Simulation summary

[r²SCAN+rVV10] amorphous HfO2 film surface with an areal OH density of 6.7/nm², reaction Hf(NMe2)4 → HfC8H24N4(H)* (in which the surface's O-H bond parts, with what it took from the surface in brackets; Hf(NMe2)4 = tetrakis(dimethylamido)hafnium) at a full inhibitor layer of methoxytrimethylsilane (bound by SiMe3(OMe) + H* → SiC3H9* + CH4O; 2.5 per nm²), 1.19 nm² cell (remark: an unconfirmed saddle; one patch of a glass that a learned potential made): reacting N-H distance at the transition state = 1.36 angstrom, reacting O-H distance at the transition state = 1.17 angstrom